CdGe2Br6 (P-3m1, trigonal)
functional: WC
calculated band gap: 2.07 eV